Relaxed structures from a DFT study of one Cl2 molecule on free-standing graphene with a six-atom hole (one ring)

They can include metastable forms, forms that only their symmetry keeps from distorting, and reference structures, such as a clean host or a free molecule. Many lattices were held, and may come from another functional. Learned potentials proposed many of the starting structures, and made any amorphous part.

A sheet (66 C and 2 Cl atoms), relaxed in r2SCAN+rVV10:
68
Lattice="14.7365 0 0 -7.3683 12.7622 0 0 0 14" pbc="T T F"
Cl -0.052 1.153 6.301
C -0.052 2.863 6.369
C -1.278 3.522 6.423
C 1.173 3.522 6.422
C 2.467 1.427 6.512
C 12.165 1.426 6.518
C 2.412 2.799 6.469
C 4.86 2.799 6.545
C 9.772 2.799 6.548
C 12.22 2.799 6.472
C 3.641 3.515 6.514
C 10.991 3.514 6.516
C -1.278 4.935 6.477
C 1.173 4.936 6.477
C 3.635 4.933 6.54
C 10.997 4.932 6.54
C -2.512 5.639 6.535
C -0.052 5.641 6.496
C 2.407 5.639 6.536
C 3.623 0.678 6.592
C 6.09 0.67 6.597
C 8.541 0.67 6.6
C 11.009 0.678 6.599
C 4.86 1.384 6.574
C 7.316 1.377 6.584
C 9.771 1.384 6.578
C 7.316 2.8 6.57
C 6.092 3.508 6.564
C 8.54 3.508 6.565
C 6.091 4.922 6.593
C 8.541 4.921 6.593
C 4.861 5.636 6.596
C 7.316 5.626 6.634
C 9.771 5.636 6.595
C -2.509 7.05 6.596
C -0.052 7.06 6.556
C 2.404 7.05 6.598
C -1.278 7.763 6.594
C 1.173 7.763 6.595
C -1.277 9.176 6.629
C 1.172 9.176 6.631
C -0.053 9.884 6.624
C -0.052 11.307 6.624
C -1.276 12.015 6.622
C 1.171 12.015 6.625
C 4.858 7.047 6.672
C 7.316 7.042 6.731
C 9.774 7.047 6.67
C -3.734 7.752 6.674
C 3.629 7.753 6.677
C -3.728 9.169 6.739
C 3.623 9.169 6.744
C -2.508 9.885 6.679
C 2.403 9.885 6.684
C -2.503 11.3 6.667
C 2.398 11.3 6.673
C -3.738 12.008 6.695
C 3.633 12.008 6.702
C 6.091 7.748 6.771
C 8.541 7.748 6.77
C -4.877 11.251 6.823
C 4.772 11.251 6.83
C 8.542 9.152 6.948
C -4.956 9.88 6.868
C 4.851 9.88 6.873
C 6.09 9.153 6.951
C 7.316 9.787 7.153
Cl 7.317 11.407 7.699

A sheet (66 C and 2 Cl atoms), relaxed in r2SCAN+rVV10:
68
Lattice="14.7365 0 0 -7.3683 12.7622 0 0 0 14" pbc="T T F"
C 3.598 0.704 6.994
C 6.118 0.7 6.997
C 8.612 0.714 7.005
C 11.125 0.737 7.015
Cl 14.066 1.158 7.024
C 2.354 1.359 7.001
C 4.864 1.394 6.997
C 7.361 1.406 7.002
C 9.858 1.432 7.012
C 12.277 1.554 7.024
C 2.408 2.765 7.007
C 4.87 2.812 7
C 7.343 2.828 7.002
C 9.808 2.846 7.013
C -0.117 2.906 7.024
C 12.231 2.924 7.025
C 1.168 3.495 7.016
C 3.639 3.516 7.003
C 6.109 3.527 6.999
C 8.568 3.539 7.005
C -1.28 3.631 7.025
C 11.006 3.587 7.018
C 1.199 4.94 7.013
C 3.665 4.948 7.002
C 6.12 4.945 6.996
C -1.241 5.024 7.018
C 8.576 4.952 6.999
C 11.035 4.99 7.011
C -2.471 5.7 7.011
C 0 5.69 7.013
C 2.444 5.661 7.006
C 4.898 5.672 6.996
C 7.348 5.651 6.993
C 9.811 5.665 6.999
C -2.443 7.098 7
C 0.019 7.111 7.006
C 2.47 7.09 7.002
C 4.924 7.102 6.993
C 7.368 7.072 6.986
C 9.839 7.063 6.989
C 8.609 7.739 6.981
C -3.668 7.773 6.989
C -1.208 7.811 7
C 1.248 7.817 7.002
C 3.702 7.814 6.996
C 6.169 7.822 6.986
C 8.647 9.131 6.975
C -3.638 9.176 6.982
C -1.2 9.223 6.993
C 1.259 9.235 6.999
C 3.728 9.246 6.995
C 6.2 9.267 6.983
C -4.863 9.839 6.975
C -2.44 9.917 6.987
C 0.025 9.934 6.996
C 7.485 9.856 6.976
C 2.498 9.95 6.999
C 4.96 9.998 6.992
C -4.909 11.208 6.976
C -2.49 11.331 6.987
C 0.007 11.356 6.997
C 2.504 11.368 7.002
C 5.014 11.403 6.999
Cl -6.698 11.605 6.975
C -3.757 12.026 6.985
C -1.244 12.048 6.994
C 1.25 12.062 7.002
C 3.77 12.059 7.006

A sheet (66 C and 2 Cl atoms), relaxed in r2SCAN+rVV10:
68
Lattice="14.7365 0 0 -7.3683 12.7622 0 0 0 14" pbc="T T F"
Cl 1.107 0.641 5.952
C 2.522 1.457 6.483
C 3.694 0.719 6.681
C 2.47 2.839 6.679
C 4.916 1.424 6.836
C 3.691 3.545 6.835
C 1.226 3.555 6.773
C -3.677 12.047 6.776
C 6.144 0.709 6.927
C 4.916 2.838 6.869
C -0.002 2.945 6.857
C 1.233 4.978 6.871
C 3.687 4.966 6.927
C 0.005 5.679 6.927
C 2.464 5.681 6.919
C -2.448 9.927 6.929
C -4.819 11.288 6.861
C -2.441 11.341 6.873
C -1.216 12.055 6.92
C 7.366 1.417 7.005
C 7.367 2.839 7.007
C 6.144 3.547 6.962
C 8.591 3.548 7.043
C -1.225 3.559 6.956
C -1.225 4.979 6.954
C 6.143 4.96 7.008
C 8.593 4.961 7.039
C 11.052 4.972 7.025
C -2.457 5.681 6.994
C 4.911 5.67 7.007
C 7.368 5.666 7.044
C 9.826 5.673 7.033
C -2.452 7.093 6.985
C 0.006 7.1 6.962
C 2.464 7.095 6.99
C 9.832 7.085 7.026
C -3.677 7.794 6.995
C -1.219 7.804 6.972
C 1.232 7.805 6.991
C -3.669 9.211 6.956
C -1.216 9.218 6.963
C 1.23 9.218 7.033
C -4.899 9.922 6.96
C 0.007 9.926 6.991
C 0.009 11.348 6.989
C 8.59 0.71 7.076
C 9.815 1.424 7.13
C 12.193 1.477 7.148
C 9.822 2.839 7.08
C 12.273 2.844 7.057
C 11.043 3.554 7.061
C 4.91 7.084 7.079
C 7.369 7.086 7.083
C 3.688 7.799 7.068
C 6.141 7.787 7.134
C 8.6 7.786 7.064
C 8.599 9.207 7.061
C 2.458 9.927 7.124
C 1.23 12.056 7.066
C 11.05 0.718 7.227
C 3.683 9.22 7.159
C 6.147 9.21 7.231
C 7.376 9.82 7.153
C 2.459 11.342 7.158
C 4.904 9.925 7.318
C 3.679 12.046 7.316
C 4.851 11.308 7.514
Cl 6.265 12.125 8.048
